DFT results

We ran DFT-r2SCAN on Ca5Pd6Ag (Immm) and found that its plasma frequency is 4.49 eV, its square root of the mean-square Fermi velocity is 6.26 ×10⁵ m/s, its ρλ is 16.3 ×10⁻¹⁶ Ω m², its ω_p,min is 4.27 eV, its Drude plasma energy (maximum over directions) is 4.61 eV and its ρλ product along the best axis is 14.7 ×10⁻¹⁶ Ω m². We ran DFT-r2SCAN on orthorhombic AlZn2Mg8 (Immm, #71) and found that its plasma frequency is 5.85 eV, its square root of the mean-square Fermi velocity is 9.20 ×10⁵ m/s, its ρλ is 13.9 ×10⁻¹⁶ Ω m², its ω_p,min is 5.53 eV, its Drude plasma energy (maximum over directions) is 6.18 eV and its ρλ product along the best axis is 12.6 ×10⁻¹⁶ Ω m². When Rh4Zn2GaGe (P4/mmm) is calculated with DFT-r2SCAN, the plasma frequency is 4.79 eV, the square root of the mean-square Fermi velocity is 8.23 ×10⁵ m/s, the ρλ is 21.2 ×10⁻¹⁶ Ω m², the ω_p,min is 4.71 eV, the Drude plasma energy (maximum over directions) is 4.83 eV and the ρλ product along the best axis is 21.0 ×10⁻¹⁶ Ω m². When monoclinic AgSc5 (Cm, #8) is calculated with DFT-r2SCAN, the plasma frequency is 1.86 eV, the square root of the mean-square Fermi velocity is 2.18 ×10⁵ m/s, the ρλ is 33.9 ×10⁻¹⁶ Ω m², the ω_p,min is 0.85 eV, the Drude plasma energy (maximum over directions) is 2.75 eV and the ρλ product along the best axis is 16.8 ×10⁻¹⁶ Ω m². We ran DFT-r2SCAN on NaSrZn2F8 (I-4) and found that its plasma frequency is 0.45 eV, its square root of the mean-square Fermi velocity is 0.38 ×10⁵ m/s, its ρλ is 99.7 ×10⁻¹⁶ Ω m², its ω_p,min is 0.45 eV, its Drude plasma energy (maximum over directions) is 0.46 eV and its ρλ product along the best axis is 91.8 ×10⁻¹⁶ Ω m². We ran DFT-r2SCAN on Pt3Ge (Imma) and found that its plasma frequency is 1.72 eV, its square root of the mean-square Fermi velocity is 3.10 ×10⁵ m/s, its ρλ is 53.7 ×10⁻¹⁶ Ω m², its ω_p,min is 1.65 eV, its Drude plasma energy (maximum over directions) is 1.79 eV and its ρλ product along the best axis is 49.2 ×10⁻¹⁶ Ω m². When monoclinic CuLuCsTe3 (P2_1/m, #11) is calculated with r²SCAN+rVV10, the plasma frequency is 2.07 eV, the square root of the mean-square Fermi velocity is 3.66 ×10⁵ m/s, the ρλ is 47.3 ×10⁻¹⁶ Ω m², the ω_p,min is 0.16 eV, the Drude plasma energy (maximum over directions) is 2.78 eV and the ρλ product along the best axis is 27.0 ×10⁻¹⁶ Ω m². When orthorhombic FeWB2 (Amm2, #38) is calculated with DFT-r2SCAN, the plasma frequency is 4.80 eV, the square root of the mean-square Fermi velocity is 4.47 ×10⁵ m/s, the ρλ is 10.2 ×10⁻¹⁶ Ω m², the ω_p,min is 4.37 eV, the Drude plasma energy (maximum over directions) is 5.18 eV and the ρλ product along the best axis is 8.24 ×10⁻¹⁶ Ω m². We ran DFT-r2SCAN on hexagonal InPd2Ca (P6_3/mmc, #194) and found that its plasma frequency is 5.82 eV, its square root of the mean-square Fermi velocity is 7.97 ×10⁵ m/s, its ρλ is 12.2 ×10⁻¹⁶ Ω m², its ω_p,min is 4.47 eV, its Drude plasma energy (maximum over directions) is 6.39 eV and its ρλ product along the best axis is 10.3 ×10⁻¹⁶ Ω m². When CaCo4Zn8 (I4/mmm) is calculated with DFT-r2SCAN, the plasma frequency is 4.54 eV, the square root of the mean-square Fermi velocity is 6.07 ×10⁵ m/s, the ρλ is 16.1 ×10⁻¹⁶ Ω m², the ω_p,min is 3.68 eV, the Drude plasma energy (maximum over directions) is 4.92 eV and the ρλ product along the best axis is 14.0 ×10⁻¹⁶ Ω m². When monoclinic Cu3CaSi2 (C2/m, #12) is calculated with DFT-r2SCAN, the plasma frequency is 4.73 eV, the square root of the mean-square Fermi velocity is 5.77 ×10⁵ m/s, the ρλ is 13.4 ×10⁻¹⁶ Ω m², the ω_p,min is 3.66 eV, the Drude plasma energy (maximum over directions) is 6.00 eV and the ρλ product along the best axis is 8.75 ×10⁻¹⁶ Ω m². When monoclinic Ni3Y2Ge2 (C2/m, #12) is calculated with DFT-r2SCAN, the plasma frequency is 3.45 eV, the square root of the mean-square Fermi velocity is 3.80 ×10⁵ m/s, the ρλ is 16.7 ×10⁻¹⁶ Ω m², the ω_p,min is 2.22 eV, the Drude plasma energy (maximum over directions) is 4.68 eV and the ρλ product along the best axis is 9.56 ×10⁻¹⁶ Ω m². When orthorhombic platinum(III) oxide (Cmmm, #65) is calculated with DFT-r2SCAN, the plasma frequency is 1.87 eV, the square root of the mean-square Fermi velocity is 2.23 ×10⁵ m/s, the ρλ is 35.9 ×10⁻¹⁶ Ω m², the ω_p,min is 1.18 eV, the Drude plasma energy (maximum over directions) is 2.18 eV and the ρλ product along the best axis is 28.3 ×10⁻¹⁶ Ω m². When SrPd2SnP (P4/nmm) is calculated with DFT-r2SCAN, the plasma frequency is 4.88 eV, the square root of the mean-square Fermi velocity is 6.02 ×10⁵ m/s, the ρλ is 12.9 ×10⁻¹⁶ Ω m², the ω_p,min is 4.44 eV, the Drude plasma energy (maximum over directions) is 5.09 eV and the ρλ product along the best axis is 12.1 ×10⁻¹⁶ Ω m². When VAgAl (P4/nmm) is calculated with DFT-r2SCAN, the plasma frequency is 4.60 eV, the square root of the mean-square Fermi velocity is 5.46 ×10⁵ m/s, the ρλ is 14.1 ×10⁻¹⁶ Ω m², the ω_p,min is 1.72 eV, the Drude plasma energy (maximum over directions) is 5.50 eV and the ρλ product along the best axis is 9.92 ×10⁻¹⁶ Ω m². When Co5RhTe12 (C2/m) is calculated with r²SCAN+rVV10, the plasma frequency is 3.53 eV, the square root of the mean-square Fermi velocity is 5.02 ×10⁵ m/s, the ρλ is 20.9 ×10⁻¹⁶ Ω m², the ω_p,min is 1.73 eV, the Drude plasma energy (maximum over directions) is 4.15 eV and the ρλ product along the best axis is 15.0 ×10⁻¹⁶ Ω m². We ran DFT-r2SCAN on Ti2Nb3Ge3 (Cmcm) and found that its plasma frequency is 2.64 eV, its square root of the mean-square Fermi velocity is 2.31 ×10⁵ m/s, its ρλ is 18.6 ×10⁻¹⁶ Ω m², its ω_p,min is 1.74 eV, its Drude plasma energy (maximum over directions) is 3.67 eV and its ρλ product along the best axis is 10.5 ×10⁻¹⁶ Ω m². We ran DFT-r2SCAN on tetragonal Ga2AgRh2 (P4/mbm, #127) and found that its plasma frequency is 4.64 eV, its square root of the mean-square Fermi velocity is 6.06 ×10⁵ m/s, its ρλ is 15.3 ×10⁻¹⁶ Ω m², its ω_p,min is 4.51 eV, its Drude plasma energy (maximum over directions) is 4.71 eV and its ρλ product along the best axis is 14.8 ×10⁻¹⁶ Ω m². When cubic AuCo4Ta (F-43m, #216) is calculated with DFT-r2SCAN, the plasma frequency is 2.97 eV, the square root of the mean-square Fermi velocity is 2.15 ×10⁵ m/s, the ρλ is 13.1 ×10⁻¹⁶ Ω m² and the current spin polarization is -22 %. We ran DFT-r2SCAN on IrCuAu (P4/nmm) and found that its plasma frequency is 5.30 eV, its square root of the mean-square Fermi velocity is 6.82 ×10⁵ m/s, its ρλ is 13.6 ×10⁻¹⁶ Ω m², its ω_p,min is 4.12 eV, its Drude plasma energy (maximum over directions) is 5.80 eV and its ρλ product along the best axis is 11.4 ×10⁻¹⁶ Ω m². When trigonal SnZn2Rh3 (P-3m1, #164) is calculated with DFT-r2SCAN, the plasma frequency is 4.53 eV, the square root of the mean-square Fermi velocity is 6.71 ×10⁵ m/s, the ρλ is 19.8 ×10⁻¹⁶ Ω m², the ω_p,min is 3.69 eV, the Drude plasma energy (maximum over directions) is 4.90 eV and the ρλ product along the best axis is 17.5 ×10⁻¹⁶ Ω m². We ran r²SCAN+rVV10 on tetragonal Bi4SnAg3Ba2 (P-4m2, #115) and found that its plasma frequency is 3.84 eV, its square root of the mean-square Fermi velocity is 8.95 ×10⁵ m/s, its ρλ is 32.9 ×10⁻¹⁶ Ω m², its ω_p,min is 0.86 eV, its Drude plasma energy (maximum over directions) is 4.67 eV and its ρλ product along the best axis is 22.8 ×10⁻¹⁶ Ω m². We ran DFT-r2SCAN on orthorhombic CuSc4S2 (Cmcm, #63) and found that its plasma frequency is 2.27 eV, its square root of the mean-square Fermi velocity is 2.97 ×10⁵ m/s, its ρλ is 30.5 ×10⁻¹⁶ Ω m², its ω_p,min is 1.70 eV, its Drude plasma energy (maximum over directions) is 3.10 eV and its ρλ product along the best axis is 17.9 ×10⁻¹⁶ Ω m². We ran DFT-r2SCAN on HfGe2 (Cmcm) and found that its plasma frequency is 3.82 eV, its square root of the mean-square Fermi velocity is 6.12 ×10⁵ m/s, its ρλ is 22.8 ×10⁻¹⁶ Ω m², its ω_p,min is 2.46 eV, its Drude plasma energy (maximum over directions) is 4.43 eV and its ρλ product along the best axis is 16.7 ×10⁻¹⁶ Ω m².